| compound | symmetry | case | method | remark | surface formation energy [J m⁻²] |
|---|---|---|---|---|---|
| orthorhombic MgCdZn<sub>2</sub>O<sub>4</sub> | Amm2 | (010)-oriented surface, 12.0 Å film | PBE+D3(BJ) | doubtful: it includes the strain energy of another functional's geometry | 2.61 |